compound	space group	functional	distance to the convex hull [meV atom⁻¹]	E_coh per atom [eV atom⁻¹]	D_calc [g/cc]
TiCrZnS₄	Imma, no. 74	r2SCAN meta-GGA	35	4.29	3.78